Computed values

Q: What does B3LYP-D4/C-PCM give for the fourth transition state in the aqueous cleavage of the Si-O bond of Si(OH)3-OSn(OH)3 (a cluster model of a silicate of Sn) by water (helped by H3PO4) (3 further explicit waters, etchant at 1 mol/L, associative path; at this point: Si-O breaks)?
A: The Si–O(leaving group) distance is 2.230 angstrom and the abs(ν_imag) is 131 1/cm.

Task: estimate the rev-vdW-DF2 result for Rh(CH₂CHCH₂)₃(a) → Rh(CH₂CHCH₂)₂(CH₂CHCH)(a) + H(a) on the Rh(111) surface with a preadsorbed oxygen density of 5.1 atoms/nm² (surface cell area 1.57 nm²) (remark: this method missed its lab check on clean surfaces' barriers; any barrier to entering the layer is left out).
Answer: ETS relative to the gas-phase reactant -0.52 eV

Q: What does HSE06 + Boltzmann transport with a constant mean free path give for monoclinic Ba₃Cd₂Sb₄ (space group C2/m, no. 12) (structure optimized with r2SCAN, axes chosen so that a > c > b) (remark: not checked against measurements; without dispersion, so weakly bound layers or chains may lie too far apart; its Fermi surface is small, so slight doping could change this greatly; this method found a gap on its coarse mesh, which may be false)?
A: The transverse orbital magnetoresistance Δρ/ρ at Bλ = 100 T nm (averaged over three axes) is 8.5 %, the transverse orbital magnetoresistance Δρ/ρ at Bλ = 1000 T nm (averaged over three axes) is 210 %, the orbital LMR at B × MFP = 100 T nm (mean of three axes) is 4.8 % and the orbital LMR at B × MFP = 1000 T nm (mean of three axes) is 48 %.

Task: estimate the rev-vdW-DF2 with HSE06 band edges result for Si on O's site in ferroelectric LiTaO3 (space group R3c) (with the pure elements as reservoirs) (remark: an unsure finite-size correction; not checked against measurements).
Answer: formation energy with the Fermi level at midgap 0.57 eV and stable charge state q at midgap EF 6 e